DFT-r2SCAN predicts that an O atom (bonded to 1 Ti at 1.90 Å and 2 Hf at 1.98 to 2.38 Å; 3.0 Å from the defect's centre; 2.3 Å into the amorphous HfO2 from the electrode's outer plane) at interstitial Cl (2.3 Å into the amorphous HfO2 from the electrode's outer plane) in a stack of amorphous HfO2 between TiN(001) electrodes with 5.2 more O per nm² (remark: one small model of the interface; the stack has a lower, rebuilt form; includes a wider rearrangement of the stack) has a Bader charge of O (ground state) of -1.22 e and a gain of electrons on the atom with a core hole (in the bands within about 1 eV of the Fermi level) of 0.00.
DFT-r2SCAN predicts that the platinum interstitial in low quartz (silica) (charge state +2) has a Bader charge of O (mean over 2 atoms 2.0 Å from the defect's centre) of -1.45 e, a Bader charge of O (one atom 2.1 Å from the defect's centre) of -1.45 e, a Bader charge of O (one atom 2.2 Å from the defect's centre) of -1.49 e, a Bader charge of Si (mean over 2 atoms 2.7 Å from the defect's centre) of 3.22 e, a Bader charge of O (mean over 2 atoms 2.8 Å from the defect's centre) of -1.61 e and a Bader charge of Si (mean over 2 atoms 3.0 Å from the defect's centre) of 3.23 e.
r2SCAN on r2SCAN+rVV10 geometries gives an O atom (in CO; bonded to C) of reacted CO (inserted into a surface Si-Si bond) on H-terminated Si(100)-(2×1) (one H per dimer atom) (at a coverage of 0.85/nm²) (remark: other products may be lower) a Bader charge of O (ground state) of -1.09 e.
r2SCAN on r2SCAN+rVV10 geometries gives an O atom (in C2CoNO3; bonded to N) of reacted Co(CO)3(NO) (split into C2CoNO3 (on Rh) and CO (on Rh)) on bare (111)-oriented rhodium surface (at a coverage of 1.01/nm²) (remark: other products may be lower; a charge-transfer final state, so the main line may lie higher) a Bader charge of O (with the core hole, counting its charge) of -0.45 e and an adsorbate's gain of Bader electrons with the core hole (which overstates the charge transfer) of 0.99.
r2SCAN on r2SCAN+rVV10 geometries gives an O atom (in O2; bonded to O, and to Ge of the surface) of reacted O3 (split into O (on Si) and O2 (on Ge and Si)) on H-terminated Si0.5Ge0.5(100)-(2×1) (one H per dimer atom) (at a coverage of 0.82/nm²) (remark: one random arrangement of the alloy; other products may be lower) a Bader charge of O (ground state) of -0.60 e.
DFT-r2SCAN predicts that a gallium antisite on the zinc site complexed with a zinc monovacancy in InGaZnO4 (IGZO) [P2/m, monoclinic] (-1 charge state, Ga and Zn arranged in ordered rows) has a Bader charge of O (one atom 3.4 Å from the defect's centre, the higher in value of 2 sorts there) of -1.22 e, a Bader charge of Zn (mean over 2 atoms 3.6 Å from the defect's centre) of 1.33 e, a Bader charge of Ga (one atom 4.3 Å from the defect's centre) of 1.92 e and a Bader charge of O (mean over 2 atoms 4.3 Å from the defect's centre) of -1.31 e.
DFT-r2SCAN gives the oxygen self-interstitial in corundum (alumina) (charge -2, atom: O with 4 Al at 1.86 to 1.94 Å and 3 O at 2.15 to 2.28 Å, part of the defect) a Bader charge of O (ground state) of -1.66 e and a change in the Bader charge of O (from the perfect crystal) of 0.01 e.
DFT-r2SCAN predicts that a platinum substitutional on zirconium in monoclinic zirconia (charge -2, atom: O with 1 Pt at 2.05 Å and 3 Zr at 2.15 to 2.23 Å, 2.1 Å from the defect) has a Bader charge of O (ground state) of -1.23 e and a change in the Bader charge of O (from the perfect crystal) of 0.13 e.
r2SCAN on r2SCAN+rVV10 geometries predicts that an O atom (in C2H5O; bonded to C, and to 3 Mo of the surface) of reacted SiMe3(OEt) (split into C3H9Si (on O) and C2H5O (on Mo)) on Mo(110), with half a layer of O in threefold hollows (2×1) (coverage 0.89 per nm²) (remark: other products may be lower) has a Bader charge of O (ground state) of -1.16 e, a Bader charge of O (with the core hole, counting its charge) of -0.75 e and an adsorbate's gain of Bader electrons with the core hole (which overstates the charge transfer) of 0.49.
DFT-r2SCAN gives vanadium (V, which isn't a vacancy) on Ti's site in anatase TiO2 [I41/amd] (charge +1) a Bader charge of O (mean over 2 atoms 4.2 Å from the defect's centre) of -1.16 e.
DFT-r2SCAN predicts that P on Si's site in HfSiO4 [I41/amd] (charge +1) has a Bader charge of O (mean over 4 atoms 1.5 Å from the defect's centre) of -1.48 e, a Bader charge of Hf (mean over 2 atoms 3.0 Å from the defect's centre) of 2.74 e, a Bader charge of O (mean over 4 atoms 3.3 Å from the defect's centre) of -1.48 e, a Bader charge of O (mean over 5 atoms 3.5 Å from the defect's centre) of -1.48 e, a Bader charge of Si (one atom 3.6 Å from the defect's centre) of 3.19 e and a Bader charge of Hf (mean over 2 atoms 3.7 Å from the defect's centre) of 2.74 e.
DFT-r2SCAN predicts that Sc on In's site in bixbyite In2O3 [Ia-3] (charge 0, on the In site with 6 O at 2.13 to 2.23 Å) has a Bader charge of O (mean over 4 atoms 2.1 Å from the defect's centre) of -1.31 e, a Bader charge of O (mean over 2 atoms 2.2 Å from the defect's centre) of -1.31 e, a Bader charge of In (mean over 2 atoms 3.3 Å from the defect's centre) of 1.94 e, a Bader charge of In (mean over 4 atoms 3.4 Å from the defect's centre) of 1.93 e, a Bader charge of O (mean over 2 atoms 3.8 Å from the defect's centre) of -1.29 e and a Bader charge of In (one atom 3.8 Å from the defect's centre) of 1.94 e.
r2SCAN on r2SCAN+rVV10 geometries predicts that a surface O atom (bonded to H and Hf, and to Hf of the adsorbate; donating an H bond to O; level with the adsorbate-free surface's top heavy atom) beside intact adsorbed HfCp(NMe2)3 on a-HfO2 functionalized with OH at 6.7 groups/nm² (at a coverage of 0.84/nm²) (remark: one small patch, and a learned potential made the glass; at best metastable, as a reacted form is lower; a bond of the surface opens) has a Bader charge of O (ground state) of -1.33 e and a Bader charge of O (with the core hole, counting its charge) of -1.04 e.
r2SCAN on r2SCAN+rVV10 geometries predicts that an O atom (in C2H5O3Zn; bonded to H and O; accepting an H bond from O, donating an H bond to O) of the adsorbed product of the step O-ZnEt* + O3 → O-Zn(CH2CH2-OOOH)* (earlier: ZnEt2 binds at O-H and loses Et as C2H6) on hydroxylated wurtzite ZnO(0001), with 5.6 bridging OH per nm² (coverage 0.92 per nm²) (remark: the slab has an unscreened polarization field; the product may have lower forms) has a Bader charge of O (ground state) of -0.66 e.
DFT-r2SCAN predicts that F on O's site next to a vacancy of Zr in HfZrO4 [Pc] (polar orthorhombic phase, Hf and Zr in alternate (001) planes, charge -3, on the O site with 2 Zr at 2.04 to 2.16 Å and 1 Hf at 2.13 Å) has a Bader charge of O (one atom 2.3 Å from the defect's centre) of -1.23 e, a Bader charge of O (one atom 2.6 Å from the defect's centre) of -1.26 e, a Bader charge of O (mean over 2 atoms 2.8 Å from the defect's centre) of -1.25 e, a Bader charge of Hf (one atom 2.8 Å from the defect's centre) of 2.66 e, a Bader charge of O (one atom 2.9 Å from the defect's centre) of -1.32 e and a Bader charge of Zr (one atom 2.9 Å from the defect's centre) of 2.67 e.
DFT-r2SCAN predicts that a nitrogen substitutional on oxygen in monoclinic gallium oxide (charge +1, on the O site with 3 Ga at 1.84 to 1.94 Å, atom: O with 1 N at 1.56 Å and 3 Ga at 2.02 to 2.23 Å, 1.6 Å from the defect) has a Bader charge of O (ground state) of -0.92 e and a change in the Bader charge of O (from the perfect crystal) of 0.38 e.
r2SCAN on r2SCAN+rVV10 geometries predicts that an O atom (in Cl3MoO; bonded to Mo) of the adsorbed product of the step MoOCl4 → MoOCl3* + Cl* on bare Al(111) (coverage 0.91 per nm²) (remark: the product may have lower forms) has a Bader charge of O (ground state) of -0.75 e, a Bader charge of O (with the core hole, counting its charge) of -0.57 e and an adsorbate's gain of Bader electrons with the core hole (which overstates the charge transfer) of 0.98.
DFT-r2SCAN predicts that a germanium substitutional on lanthanum in hexagonal lanthanum oxide [P-3m1, trigonal] (charge state -1) has a Bader charge of O (mean over 2 atoms 1.9 Å from the defect's centre) of -1.37 e, a Bader charge of O (one atom 2.1 Å from the defect's centre) of -1.41 e, a Bader charge of O (mean over 2 atoms 3.2 Å from the defect's centre, the lower in value of 2 sorts there) of -1.41 e, a Bader charge of O (one atom 3.2 Å from the defect's centre, the higher in value of 2 sorts there) of -1.34 e, a Bader charge of La (mean over 2 atoms 3.4 Å from the defect's centre) of 2.08 e and a Bader charge of O (one atom 3.4 Å from the defect's centre) of -1.37 e.
DFT-r2SCAN predicts that the fluorine interstitial complexed with the oxygen interstitial in 4H-silicon carbide (4H polytype, charge -1, on the C site with 4 Si at 1.88 to 1.90 Å, atom: O with 1 C at 1.43 Å and 2 Si at 1.63 to 1.91 Å, part of the defect) has a Bader charge of O (ground state) of -1.44 e.
DFT-r2SCAN gives interstitial oxygen atom at an I₂-type stacking fault on (0001) in Os (osmium) [P63/mmc, hexagonal] a Bader charge of O (on the lowest site in the fault) of -1.07 e, a distance from O to its nearest atom (on the lowest site in the fault) of 1.942 Å, a Bader charge of O (far from the fault) of -1.06 e, a distance from O to its nearest atom (far from the fault) of 1.894 Å and a relaxation volume (far from the fault) of 10.8 Å³.
DFT-r2SCAN gives the hydrogen interstitial complexed with the hydrogen interstitial in cuprite (cuprous oxide) (charge 0, atom: O with 1 H at 0.98 Å and 2 Cu at 1.81 to 1.90 Å, 1.0 Å from the defect) a Bader charge of O (ground state) of -1.19 e and a change in the Bader charge of O (from the perfect crystal) of -0.09 e.
r2SCAN on r2SCAN+rVV10 geometries predicts that a surface O atom (bonded to 3 Ti; level with the surface's top heavy atom; one of 12 alike) of TiN(111), with a full layer of O in the places of the next N (remark: an idealized termination) has a Bader charge of O (ground state) of -1.17 e and a Bader charge of O (with the core hole, counting its charge) of -0.78 e.
DFT-r2SCAN predicts that an O atom (bonded to 2 Hf at 2.00 to 2.05 Å and 1 Ti at 2.02 Å; 2.0 Å into the amorphous HfO2 from the electrode's outer plane) in a stack of Ti3AlC(001)/a-HfO2/Ti3AlC(001) stack (remark: one small model of the interface; the stack's own moments are left out) has a Bader charge of O (ground state) of -1.37 e and a gain of electrons on the atom with a core hole (in the bands within about 1 eV of the Fermi level) of -0.01.
DFT-r2SCAN predicts that the V_Si–O complex in Ni2Si (dinickel silicide) [Pnma, orthorhombic] (oxygen with 1 Si and 4 Ni in its coordination shell) has a Bader charge of O of -1.35 e and a Bader volume of O of 9.4 Å³.